Calculated properties

The (110) surface plane of Na$_{2}$ClF [P4/mmm, #123] (13.3 Å thick) was studied in PBE+D3(BJ), where its E$_{vac}$ − E$_{VBM}$ equals 6.69 eV. Within optB88-vdW, GaInAsP [Pmn2$_{1}$, #31] is found to have a formation energy per atom of -0.29 eV/atom. Within GGA-PBE, Ga substituting for Si in PdNiGeSi [Pmn21] (1 in 8) is found to have a substitution energy E$_{sub}$ of -0.10 eV. The (0001) surface plane of Mg$_{2}$CaSb$_{2}$ [P$\bar{3}$m1, #164] (15.2 Å thick) was studied in GGA-PBE, where its γ$_{surf}$ equals 0.51 J/m². Within GGA-PBEsol, a neutral oxygen interstitial (O$_{\mathrm{i}}$) in GeSi$_{3}$O$_{8}$ [C2, #5] (24 atoms per supercell) is found to have a displacement d$_{max}$ of the most displaced host atom of 0.636 angstrom. Within r²SCAN, the (110) surface of PtNi3 [C2/m] (8.8 Å film) is found to have a work function of 4.88 eV. SiSn [Imm2, #44] was studied in r²SCAN, where its mean atomic volume equals 27.0 A^3/atom. Within r²SCAN, a carbon-for-nitrogen substitution (CN) (next to 2 Ta and 4 W) in MoW$_{2}$TaN$_{4}$ [Amm2, #38] (x_C = 25%) is found to have an a-axis length of 2.849 angstrom, a length of lattice vector b of 5.806 angstrom, a lattice parameter c of 10.08 angstrom, a doped-site bond distance d$_{avg}$, averaged over the 6 nearest neighbours of 2.200 angstrom and a relative change in mean atomic volume of 0.490 %.